Computed values

We ran r2SCAN+rVV10 on the BaSrCa<sub>2</sub>Sb<sub>2</sub>O(100) surface (space group I4mm) (d<sub>slab</sub> = 12.0 Å) and found that its surface energy σ is 1.08 J m⁻².
When neutral V<sub>Ti</sub> in Hf<sub>2</sub>TiZrO<sub>8</sub> (space group I-4) (supercell size: 48 atoms) is calculated with DFT (PBEsol), the total spin moment per cell is 4 μB and the largest atomic spin magnetic moment is 0.582 μB.
We ran r2SCANh on neutral Zn<sub>P</sub> in SrCaZnPAs (space group Cmc2<sub>1</sub>) (supercell size: 30 atoms) and found that its computed max. energy gap near E<sub>F</sub> is 0.454 eV, its computed E<sub>gap</sub> (HOMO-LUMO) is 0.000 eV and its total spin moment per cell is 1 μB.
We ran r2SCAN meta-GGA on neutral V<sub>Si</sub> in LaCu<sub>6</sub>Si<sub>2</sub> (space group P4/mmm) (supercell size: 36 atoms) and found that its mean outward displacement of first-shell atoms from the defect site is 0.024 Å and its maximum change in position of a host atom is 0.103 Å.
We ran HSE06 hybrid DFT on Ru<sub>5</sub>Ir<sub>2</sub>Ni<sub>3</sub> (space group P3m1) and found that its density of states within about 0.4 eV of the Fermi energy is 0.562 states/eV per atom, its spin polarization around the Fermi energy is 2.27 % and its largest atomic spin magnetic moment is 1.280 μB.
We ran r2SCAN meta-GGA on a 2D form of HfTiVSe<sub>6</sub> and found that its work function φ is 5.83 eV.
We ran BEEF-vdW on Ir<sub>Pt</sub> in TiTaPtAl<sub>3</sub> (space group Amm2) (1/6 substitution) (remark: doubtful: it includes the strain energy of another functional's geometry) and found that its ΔE<sub>sub</sub> is 0.48 eV.
We ran DFT (PBEsol) on the NaAg<sub>2</sub>TlSe<sub>2</sub>(11-20) surface (space group P-3m1) (d<sub>slab</sub> = 8.9 Å) and found that its computed VBM–CBM gap is 0.67 eV.
When SrIrSi (space group P4/nmm) is calculated with HSE06 hybrid DFT (remark: doubtful: it includes the strain energy of another functional's geometry), the heat of formation is -0.84 eV atom⁻¹.
We ran r2SCAN+D3(BJ)-ATM on neutral O<sub>i</sub> in Rh<sub>2</sub>CuAgAl<sub>8</sub> (space group P-1) (supercell size: 24 atoms) and found that its density of states within about 0.4 eV of the Fermi energy is 0.245 states/eV per atom.
When Ni<sub>2</sub>AgCu<sub>5</sub> (space group Pmm2) is calculated with EAM (force field), the lowest zone-center optical phonon frequency (negative if imaginary) is 51.69 cm⁻¹.
When the (010) surface of Na2CrF4 (space group P21/c) (4.7 Å film) is calculated with r2SCAN meta-GGA, the total magnetic moment per atom is 0.57 μB per atom.
When Be<sub>Bi</sub> (6-fold site) in triclinic BiNbO<sub>4</sub> (1/4 substitution) is calculated with r2SCAN meta-GGA (remark: doubtful), the total spin moment per cell is 1 μB and the largest atomic spin magnetic moment is 0.186 μB.
We ran DFT (PBEsol) on Y substituting for Sr (14-fold site) in Ba2Sr3InGa5 (space group P-6m2) (1 in 12) and found that its ΔE<sub>sub</sub> is -0.01 eV.
When the TaOsSb(110) surface (space group F-43m) (d<sub>slab</sub> = 6.5 Å) is calculated with HSE06 hybrid DFT, the computed VBM–CBM gap is 0.00 eV.
When the (110) surface of Ni3Fe (space group P4/mmm) (5.2 Å film) is calculated with BEEF-vdW, the total magnetic moment per atom is 1.21 μB per atom.
When TaTe<sub>4</sub>I (space group P-1) is calculated with rev-vdW-DF2, the volume is 32.3 A^3/atom.
When a (100) film of SrScP (about 10 Å thick (on the ordered crystal's own axes), with Zr for the outermost Sc) is calculated with HSE12s+SOC, the work function φ is 3.34 eV.
We ran DFT-LDA on BaAgBi (space group P-6m2) and found that its computed VBM–CBM gap is 0.00 eV.
We ran DFT (PBEsol) on a (101) thin film of VMo<sub>4</sub>Si<sub>3</sub> (approximately 11 Å thick, indexed in the unit cell of the ordered structure) and found that its work function φ is 4.44 eV.
When the NbSn<sub>2</sub>(001) surface (space group I4/mmm) (d<sub>slab</sub> = 4.6 Å) is calculated with DFT (PBEsol), the work function φ is 4.18 eV.
When Au<sub>12</sub>Cu<sub>3</sub>Zn (space group P4/mmm) is calculated with MACE-MPA-0 (machine-learned potential), the heat of formation is -0.04 eV atom⁻¹.
When Ti<sub>Ca</sub> in CaCo<sub>3</sub>Ga<sub>2</sub> (space group P6/mmm) (1/6 substitution) is calculated with SOGGA (remark: doubtful: it includes the strain energy of another functional's geometry), the ΔE<sub>sub</sub> is 0.11 eV.
When In<sub>Al</sub> in HfTi<sub>2</sub>Al<sub>4</sub> (space group I4/mmm) (1/16 substitution) is calculated with DFT (PBEsol), the ΔE<sub>sub</sub> is 0.54 eV.
We ran PBEsol+DMFT on Mn substituting for Fe (site 1 of 2) in Sr2LaFe3O9 (space group P-3m1) (1 in 9) and found that its largest persistent d-electron local moment in the paramagnet is 4.016 μB and its largest equal-time local magnetic moment of any d shell is 4.139 μB.
When YHf<sub>2</sub>Zr<sub>3</sub>N<sub>6</sub> (space group C2/m) is calculated with DFT (PBEsol), the volume is 12.0 A^3/atom.
When the TaMo<sub>10</sub>(100) surface (space group C2/m) (d<sub>slab</sub> = 11.2 Å) is calculated with vdW-DF-C09 (remark: doubtful: it includes the strain energy of another functional's geometry), the surface energy σ is 3.90 J m⁻².
When Br substituting for S (site 3 of 7) in TaMo3S7Se (space group P3m1) (1 in 28) is calculated with r2SCAN+D3(BJ), the a-axis lattice constant is 3.226 Å, the unit cell dimension c is 24.89 Å, the average distance from the dopant site to its 3 nearest neighbors is 2.663 Å and the relative change in volume per atom is 0.627 %.
When Bi<sub>S</sub> in In<sub>2</sub>S<sub>3</sub> (space group R-3c) (1/18 substitution) is calculated with DFT (PBEsol) (remark: doubtful), the total spin moment per cell is 0.099 μB and the largest atomic spin magnetic moment is 0.028 μB.
We ran DFT (PBEsol) on a (110) thin film of Al<sub>2</sub>SbBi (t ≈ 9 Å, outermost Bi atoms replaced with As) and found that its conduction band minimum below the vacuum level is 4.23 eV.
When P<sub>N</sub> (next to 1 Hf and 5 Ti) in HfZr<sub>2</sub>Ti<sub>5</sub>N<sub>4</sub> (space group Pmm2) (1/12 substitution) is calculated with r2SCAN meta-GGA, the ΔE<sub>sub</sub> is 2.15 eV.
We ran BEEF-vdW on Y<sub>6</sub>GaBi<sub>2</sub> (space group P-62m) and found that its density of states within about 0.4 eV of the Fermi energy is 1.385 states/eV per atom.